{"formula": "Ge(100)-(2×1), with one H on each dimer atom", "case": "etch step (*Ge)2(*GeH)Ge(CH3) + HCl(g) → (*Ge)2GeCl(CH3) + *GeH2 (HCl breaking the Ge-Ge dimer bond), 1.28 nm² cell", "xc": "transition-state theory on HSE06-D3(BJ)//r2SCAN+rVV10", "remark": "r2SCAN+rVV10 missed its lab check on barriers", "log10 of the rate of crossing the barrier in s⁻¹ (from the gas at 1 Torr, per free site, 25 °C)": -16.2, "log10 of the rate of crossing the barrier in s⁻¹ (from the gas at 1 Torr, per free site, 250 °C)": -7.8, "log10 of the rate of crossing the barrier in s⁻¹ (from the gas at 1 Torr, per free site, 600 °C)": -3.3, "log10 of the rate constant of crossing the barrier in s⁻¹ (from the adsorbed state, 25 °C)": -10.2, "log10 of the rate constant of crossing the barrier in s⁻¹ (from the adsorbed state, 250 °C)": -0.7}
{"formula": "dried amorphous SiO2, with strained, exposed Si and 1.4 free OH per nm²", "case": "reaction O-H* + Si2Cl6 → O-Si(SiCl3)Cl2* + HCl (first ligand exchange; SiCl3 = trichlorosilyl), in-plane supercell area of 1.45 nm²", "xc": "transition-state theory on RPBE//r2SCAN+rVV10", "remark": "r2SCAN+rVV10 missed its lab check on barriers; one patch of a glass that a learned potential made", "log10 of the rate of crossing the barrier in s⁻¹ (from the gas at 1 Torr, per free site, 100 °C)": -22.6, "log10 of the rate of crossing the barrier in s⁻¹ (from the gas at 1 Torr, per free site, 200 °C)": -18.1, "log10 of the rate of crossing the barrier in s⁻¹ (from the gas at 1 Torr, per free site, 300 °C)": -15.1, "log10 of the rate of crossing the barrier in s⁻¹ (from the gas at 1 Torr, per free site, 400 °C)": -13.0}